DFT results

ScGaAlP3 [C222, orthorhombic] / r2SCAN meta-GGA / V/N 22 Å³/atom
Cs4RbCuSb2(10-10) slab [R-3m, rhombohedral], film thickness 9.1 Å / r2SCAN meta-GGA (remark: doubtful: the result may have an error that comes from the set-up or the analysis) / electron affinity 1.4 eV
V5MnFe4 [P4/mmm], (110) surface, 8.0 Å film / DFT (PBEsol) / WF 4.7 eV
Sc3Zn2Ga [P-3m1], (11-20) surface, 4.7 Å film / HSE06 hybrid DFT (remark: doubtful: it includes the strain energy of another functional's geometry) / surface energy σ 1.4 J m⁻²
SrPd2Al [R-3m], (10-10) surface, 10.0 Å film / DFT (PBEsol) (remark: doubtful) / density of states N(E) averaged over approximately E_F ± 0.2 eV 0.500 states/eV per atom
Fe2Pt2PdNi3 [P4mm], neutral Fe vacancy (next to 4 Ni, 4 Pd and 4 Pt), 32-atom cell, from the pure elements / DFT (PBEsol) / formation energy E_f 1.4 eV
Ge2Bi2Se5(010) slab [Cm, monoclinic], film thickness 11.5 Å / HSE06 hybrid DFT / valence band maximum below the vacuum level 4.9 eV
InGaSe3 [Cc, monoclinic] / r2SCAN meta-GGA / electron band mass 0.16 m_e